Simulation summary

GFN1-xTB (tight binding) predicts that WSSe in P3m1 (under biaxial strain of -0.75% in the (0001) plane) (remark: doubtful: it relaxed to a cell whose proportions differ from the given one's by over 8%) has a volume per atom of 17.5 Å³ per atom.